DFT results

r2SCAN+rVV10 gives an isolated slab with 8 metal-atom layers built from bulk ferroelectric Pca21 Hf$_{0.5}$Zr$_{0.5}$O$_{2}$ in the (101) orientation (polar c axis, layer-by-layer Hf/Zr ordering, 3 adsorbed HCl per face per 37 Å² surface unit cell) (remark: not checked against measurements; it may have no barrier to the lower form; only metastable) an effective coordination number in cation layer 1, counted from the positively polarized surface of 6.3, an effective coordination number in cation layer 2, counted from the positively polarized surface of 6.5, an effective coordination number in cation layer 3, counted from the positively polarized surface of 6.3, an effective coordination number in cation layer 4, counted from the positively polarized surface of 6.5, an effective coordination number in cation layer 5, counted from the positively polarized surface of 6.6 and an effective coordination number in cation layer 6, counted from the positively polarized surface of 6.3.